First-principles data

When NbHfO4 (P-42_1m, no. 113) is calculated with PBEsol+SOC, the mean density of states in a window of roughly ±0.4 eV centred on E_F is 0.558 states/eV per atom.
We ran LDA on NbY6Se12 (R-3, no. 148) and found that its mean density of states in a window of roughly ±0.4 eV centred on E_F is 0.492 states/eV per atom.
We ran HSE06 on Ni6PdIr2Mn3 (Pmm2, no. 25) and found that its mean density of states in a window of roughly ±0.4 eV centred on E_F is 0.411 states/eV per atom, its degree of spin polarisation around E_F is -4.98 % and its maximum site-projected spin moment is 4.186 μ_B.
When CrTe (I-4m2) is calculated with PBEsol (remark: not the ground state), the mean density of states in a window of roughly ±0.4 eV centred on E_F is 0.438 states/eV per atom, the maximum site-projected spin moment is 3.505 μ_B, the MAE (positive for easy axis) is 0.351 meV per atom, the magnetocrystalline anisotropy energy per unit volume (positive values favor an easy axis) is 2.241 MJ/m³ and the m_L (most magnetic element) is 0.027 μ_B. When CrTe (NiAs type, P63/mmc) is measured, the ordered moment is 2.45 μB (for Cr). When CrTe (phase not stated) is measured, the magnetic anisotropy constant is 0.55 MJ/m³ (single crystal, 4 K, torque).
When Cu5Ni6Co (Immm, no. 71) is calculated with TM, the mean density of states in a window of roughly ±0.4 eV centred on E_F is 1.066 states/eV per atom, the degree of spin polarisation around E_F is -51.17 % and the maximum site-projected spin moment is 1.885 μ_B.
When MnFe8Ni3 (Pmmm) (at 2.5 GPa) is calculated with PBEsol, the mean density of states in a window of roughly ±0.4 eV centred on E_F is 1.123 states/eV per atom, the degree of spin polarisation around E_F is -29.80 % and the maximum site-projected spin moment is 2.875 μ_B.
We ran r2SCAN on MnCsC3N3 (Fm-3m, no. 225) (under uniaxial strain of -0.75% in the [111] direction) and found that its mean density of states in a window of roughly ±0.4 eV centred on E_F is 0.212 states/eV per atom, its degree of spin polarisation around E_F is -100 % and its maximum site-projected spin moment is 1.488 μ_B.
When Al2Cu2PtIrHf2 (Fmm2, no. 42) is calculated with MS0, the mean density of states in a window of roughly ±0.4 eV centred on E_F is 0.445 states/eV per atom.
We ran PBEsol on Sn6Ge5Pb (P3m1, no. 156) and found that its mean density of states in a window of roughly ±0.4 eV centred on E_F is 0.218 states/eV per atom.
We ran PBEsol on Zr2MnIr2CuAl2 (Fmm2) and found that its mean density of states in a window of roughly ±0.4 eV centred on E_F is 0.547 states/eV per atom.
When Sn4Si3 (R3m, no. 160) is calculated with AM05, the mean density of states in a window of roughly ±0.4 eV centred on E_F is 0.119 states/eV per atom.
We ran rev-vdW-DF2 on NbS2 (P63/mmc) and found that its mean density of states in a window of roughly ±0.4 eV centred on E_F is 0.587 states/eV per atom.
We ran LAK on Co3Ru2Si10 (R-3m, no. 166) (10 GPa) and found that its mean density of states in a window of roughly ±0.4 eV centred on E_F is 0.299 states/eV per atom.
We ran rVV10 on SiTe2 (Pa-3) and found that its mean density of states in a window of roughly ±0.4 eV centred on E_F is 0.547 states/eV per atom and its energy difference ΔE with respect to the octahedral 1T phase is 106.6 meV per atom.
When CuPt9Cr2 (I4/mmm, no. 139) (I4/mmm configuration, 67% heteroatomic pairs) is calculated with PBEsol, the mean density of states in a window of roughly ±0.4 eV centred on E_F is 1.062 states/eV per atom, the degree of spin polarisation around E_F is 35.23 %, the maximum site-projected spin moment is 2.519 μ_B and the energy relative to the P4/mmm ordering is 0.510 meV per atom.
We ran WC on Ag3SbO4 (C2/c, no. 15) (keeping the Ag3AsO4 lattice) and found that its mean density of states in a window of roughly ±0.4 eV centred on E_F is 0.253 states/eV per atom.
When Al9NiRu2Ta4 (P4mm, no. 99) (-3% equibiaxial strain in (001)) is calculated with LDA, the mean density of states in a window of roughly ±0.4 eV centred on E_F is 0.634 states/eV per atom.
We ran rev-vdW-DF2 on ReMo3Se4Te4 (Pm, no. 6) (under uniaxial strain of +1% in the [010] direction) and found that its mean density of states in a window of roughly ±0.4 eV centred on E_F is 0.294 states/eV per atom, its ΔE vs. the undeformed cell is 0.974 meV per atom and its uniaxial stress (tension positive) is 1.104 GPa.
When Hf5TiC2N4 (C2/m) (+0.5% biaxial strain in the (001) plane) is calculated with r2SCAN, the mean density of states in a window of roughly ±0.4 eV centred on E_F is 0.274 states/eV per atom, the ΔE vs. the undeformed cell is 1.026 meV per atom and the mean biaxial stress (tension positive) is 3.053 GPa.
We ran HSE06 on TiMnAgTe4 (Imma, no. 74) and found that its mean density of states in a window of roughly ±0.4 eV centred on E_F is 0.302 states/eV per atom and its maximum site-projected spin moment is 4.206 μ_B.
We ran v2-sregTM on InNiZr4 (P4/mcc, no. 124) (6 GPa) and found that its mean density of states in a window of roughly ±0.4 eV centred on E_F is 1.303 states/eV per atom.
When Ta3Hf2Mo3C8 (P2/m, no. 10) is calculated with HSE06, the mean density of states in a window of roughly ±0.4 eV centred on E_F is 0.246 states/eV per atom.
We ran optB88-vdW on Sn3Ge7Si2 (Cm, no. 8) and found that its mean density of states in a window of roughly ±0.4 eV centred on E_F is 0.137 states/eV per atom.
When VRu5ZrN7 (R3m) is calculated with r²SCAN+rVV10, the mean density of states in a window of roughly ±0.4 eV centred on E_F is 0.530 states/eV per atom, the degree of spin polarisation around E_F is 9.64 % and the maximum site-projected spin moment is 1.192 μ_B.
We ran MS-PBEl on AlIn2Se4 (P-42_1m, no. 113) and found that its mean density of states in a window of roughly ±0.4 eV centred on E_F is 0.310 states/eV per atom and its energy relative to the I-42m ordering is 49.97 meV per atom.
When CoFeSr6C8 (P-1, no. 2) (keeping the Ba6FeCoC8 lattice) is calculated with HSE06, the mean density of states in a window of roughly ±0.4 eV centred on E_F is 0.276 states/eV per atom, the degree of spin polarisation around E_F is -24.60 % and the maximum site-projected spin moment is 2.388 μ_B.
When Cu4Co (P4_2/m, no. 84) is calculated with r2SCAN, the mean density of states in a window of roughly ±0.4 eV centred on E_F is 0.458 states/eV per atom, the degree of spin polarisation around E_F is -39.44 % and the maximum site-projected spin moment is 1.783 μ_B.
We ran PBEsol on Ir3Ge7-type trimolybdenum heptaantimonide (under uniaxial strain of -1% in the [001] direction) and found that its mean density of states in a window of roughly ±0.4 eV centred on E_F is 0.832 states/eV per atom, its ΔE vs. the undeformed cell is 0.959 meV per atom and its uniaxial stress (tension positive) is -1.343 GPa.
When PdSn3 (Cmce) is calculated with AM05, the mean density of states in a window of roughly ±0.4 eV centred on E_F is 0.375 states/eV per atom.
When Cu2SrO3 (Pmmn, no. 59) (+0.8% equibiaxial strain in (010)) is calculated with PBEsol, the mean density of states in a window of roughly ±0.4 eV centred on E_F is 0.303 states/eV per atom, the ΔE vs. the undeformed cell is 0.689 meV per atom and the mean biaxial stress (tension positive) is 1.262 GPa.
We ran optB88-vdW on FeIrZn4 (C2/m) and found that its mean density of states in a window of roughly ±0.4 eV centred on E_F is 0.521 states/eV per atom and its maximum site-projected spin moment is 2.395 μ_B.
We ran PBEsol on Ni9Mn2Hf (P4/mmm, no. 123) (under uniaxial strain of +0.75% in the [100] direction) and found that its mean density of states in a window of roughly ±0.4 eV centred on E_F is 0.955 states/eV per atom, its degree of spin polarisation around E_F is 15.82 %, its maximum site-projected spin moment is 3.167 μ_B, its ΔE vs. the undeformed cell is 0.340 meV per atom and its uniaxial stress (tension positive) is 1.301 GPa.